First-principles data

orthorhombic Br4Li2V [No. 65]
functional: r2SCAN+U
density of states effective mass for electrons: 4.0 m₀
N_c at 300 K: 2e+20 cm⁻³
energy offset of the next same-spin conduction band: 0.13 eV
hole effective mass m_p*: 7.6 m₀
hole DOS effective mass: 12 m₀
300 K effective density of valence-band states N_V: 1.1e+21 cm⁻³

monoclinic Ga4Y2Zr3 [No. 14]
functional: r²SCAN
yttrium electric field gradient (V_zz): 3.37 ×10²¹ V/m²
Y quadrupolar asymmetry parameter η_Q: 0.36

tetragonal Co2NbTi5Zr2 [No. 127]
functional: r²SCAN
V/N: 17.0 Å³ per atom

orthorhombic GeNi2Te [No. 59]
functional: r²SCAN
nickel electric field gradient (V_zz): -2.10 ×10²¹ V/m²
Ni quadrupolar asymmetry parameter η_Q: 0.75
Ni quadrupolar coupling magnitude: 8.21 MHz
highest-frequency Ni NQR line: 4.48 MHz
germanium electric field gradient (V_zz): 5.39 ×10²¹ V/m²
Ge quadrupolar asymmetry parameter η_Q: 0.85

VRhPt14 [P4/mmm]
functional: r²SCAN
computed band gap E_g: 0.00 eV

monoclinic SSe2 [No. 5]
functional: r2SCAN+rVV10
E_form: 0.04 eV per atom

YNpO4(OH)2 [P-1]
functional: r²SCAN
NN O–H separation: 0.97 Å
NN Np–O separation: 1.90 Å
NN Y–O separation: 2.24 Å

Cu2RhSn [P4/mmm]
functional: r²SCAN
Drude plasma energy ħΩ_p: 6.01 eV
rms electron group velocity at E_F: 5.76 ×10⁵ m/s
ρ_0 × λ: 9.74 ×10⁻¹⁶ Ω m²
minimum plasma frequency: 4.49 eV
largest intraband plasma frequency: 6.64 eV
figure of merit ρλ along the optimal transport axis: 8.65 ×10⁻¹⁶ Ω m²

tetragonal BNRhSr [No. 129]
functional: r²SCAN
reflectivity for light of wavelength 450 nm: 42 %
reflectivity for light of wavelength 550 nm: 45 %
reflectivity for light of wavelength 633 nm: 47 %
reflectivity for light of wavelength 650 nm: 47 %

Rh4IrGa5 [P4/mmm]
functional: r²SCAN
n(Ga 4p) per atom summed over filled states: 2.1
gallium 4p band centre (filled states only, Fermi level at zero): -5.14 eV

Sc2HfFe9 [R-3m]
functional: r²SCAN
magnetization M: 1.53 μ_B/atom

orthorhombic Al4CaPd [No. 63]
functional: r²SCAN
3d-projected local density of states at the Fermi level per eV per calcium atom: 0.29
4d-projected local density of states at the Fermi level per eV per palladium atom: 0.12
3p-projected local density of states at the Fermi level per eV per aluminum atom: 0.27